{"formula": "Fr₂NiCl₆", "sg": "Fm-3m", "case": "neutral interstitial Cu (Cuᵢ), calculated in a cell of 36 atoms", "xc": "r2SCAN+rVV10", "remark": "doubtful", "calculated largest energy gap near the Fermi level [eV]": 0.530, "calculated E_LUMO − E_HOMO [eV]": 0.530}
{"formula": "W₅Ag", "sg": "Cmmm", "xc": "mBEEF", "N(E) within ~0.2 eV of EF [states/eV per atom]": 0.863}
{"formula": "TiNb₂WC₂", "sg": "Pm", "xc": "BEEF-vdW", "N(E) within ~0.4 eV of EF [states/eV per atom]": 0.529}
{"formula": "CrCoPt₂", "sg": "P4/mmm", "xc": "PBEsol+DMFT", "largest screened d-shell local moment in the paramagnetic phase [μB]": 3.276, "instantaneous d-shell moment (maximum over sites) [μB]": 3.596}
{"formula": "CrB-type NbB", "case": "Nb-site Zn (Zn_Nb), on 1 of 14 sublattice sites", "xc": "hybrid DFT (HSE06)", "N(E) within ~0.4 eV of EF [states/eV per atom]": 0.214}
{"formula": "ZrSiP₂", "sg": "P1", "case": "P-site Te (Te_P) (next to 1 Si), on 1 of 14 sublattice sites", "xc": "HISS", "N(E) within ~0.4 eV of EF [states/eV per atom]": 0.174}
{"formula": "TiSi3O8", "sg": "Pmmm", "case": "neutral O vacancy (site 2 of 4), 36-atom cell, from the pure elements", "xc": "DFT (r2SCAN)", "energy of formation [eV]": 6.48}
{"formula": "LaIrGe2Si", "sg": "I4mm", "case": "(100) surface, 4.4 Å film", "xc": "r2SCAN+SOC", "work function [eV]": 4.19}